DFT results

oxygen monovacancy in the near-interface region of nitrogen-incorporated SiO2 on the 4H-SiC polar faces, SiO2/C-face 4H-SiC(000-1) after nitridation, within the amorphous SiO2 layer 5.4 Å from interface 2, bonded neighbors of the site: 2 Si
functional: DFT-HSE06
remark: one site in one model; a metastable level; a lower state of another sort isn't counted; not converged with the cell's size; this method missed its lab check
(+2/+1) charge transition level above the VBM of 4H-SiC: 1.01 eV
+2/+1 defect level measured down from the conduction-band bottom of 4H-SiC: 2.12 eV
E(+2/+1) − E_V, with E_V of amorphous SiO2: 3.33 eV
E_c − E(+2/+1), amorphous SiO2: 4.14 eV